DFT results

Formula; System; Theory; Remark; Result
clean Si(111)-2×2 with adatoms; "band of the rock of SiH2 bonded to Cl and Si (mixed with the motion of the slab's own bonds; one mode per cell) at the reacting site after the step SiH2Cl2(g) → SiH2Cl* + Cl* (at an adatom and the nearest rest atom (bare Si and bare Si)), 1.5 nm² supercell"; DFT (PBEsol); "not checked against measurements; the product may have lower forms; rough, from few k-points"; infrared intensity (per cell, summed over both in-plane directions) 0.5 km/mol
OH-terminated amorphous SiO2 (4.1 OH nm⁻²); band of the symmetric C-H stretch of CH2 bonded to C and N (one mode per cell) at the reacting site after the step O-H* + O-Hf(NEtMe)3* → (O)2Hf(NEtMe)2* + HNEtMe (earlier: Hf(NEtMe)4 binds at O-H and loses NEtMe as HNEtMe), 1.5 nm² supercell; DFT (PBEsol); "not checked against measurements; one small patch, and a learned potential made the glass; the product may have lower forms"; infrared intensity (per cell, field normal to the surface) 11 km/mol